Simulation summary

* Si$_{2}$Cl$_{6}$ on the Co/Si-terminated (100) surface of CoSi at an initial CH$_{2}$CHCH$_{2}$ coverage of 2.6 nm⁻², 1.17 nm² cell: rev-vdW-DF2 (remark: it may split as it lands) d$_{min}$(Cl–Co), adsorbate Cl to surface Co 2.28 Å, d$_{min}$(Si–Co), adsorbate Si to surface Co 2.29 Å, longest chlorine-silicon bond length in the adsorbate 2.34 Å, Si–Si bond distance in the adsorbate 2.38 Å